DFT results

rock salt YSb [Fm-3m, #225]; DFT (r2SCAN); density: 5.85 g/cm^3; E_hull (compound itself excluded from the hull): -307 meV atom⁻¹; cohesive energy: 4.73 eV/atom; DOS at EF: 0.11 per eV per atom [experimental value: density 5.97 g/cm³ (298 K), cohesive energy 4.72 eV per atom (heats of formation)]